Computed values

Formula, Method, Remark, Thermochemical threshold at 0 K [eV]
gas-phase ion-pair formation e⁻ + YH(tBu)2 → YH(tBu)⁺ + tBu⁻ + e⁻, ωB97M-V//ωB97X-D3(BJ), not checked against measurements, 8.03
electron-impact ion-pair formation from gas-phase Cr(CO)₄(OH₂) producing Cr(CO)₃(OH₂)⁻ and CO⁺, B2GP-PLYP-D3(BJ)//ωB97X-D3(BJ), not checked against measurements; a ground state's spin is unsure; spin-contaminated, 15.46